First-principles data

r2SCAN+D4 predicts that ordered PNBr2.5Cl0.5 [#2] has an ω_max(Γ) without LO-TO splitting of 1362 1/cm.